Computed values

formula	symmetry	system	theory	modulus of rigidity (G) [GPa]	Young's modulus [GPa]
ScNb3S6	P6322	-	r2SCAN	64.2	157
Th$_{3}$C$_{2}$S$_{2}$	R-3m	-	r2SCAN+rVV10	24	63
ZnTi$_{2}$N	P6$_{3}$/mmc	-	r2SCAN	102.8	252
Rh$_{6}$BaB$_{4}$	P6/mmm	ISPIN = 1	r2SCAN	89	232